{"compound": "gas-phase dissociative electron attachment e⁻ + AlH(NHtBu) → AlH + NHtBu⁻", "method": "ωB97M-V//ωB97X-D3(BJ)", "remark": "not checked against measurements", "thermochemical threshold energy at 0 K [eV]": 1.90}
{"compound": "the gas-phase dissociative electron attachment e⁻ + PbMe → Pb + CH3⁻", "method": "ωB97M-V//ωB97X-D3(BJ)", "remark": "not checked against measurements; an atom's spin-orbit lowering may be too small", "thermochemical threshold energy at 0 K [eV]": 1.57}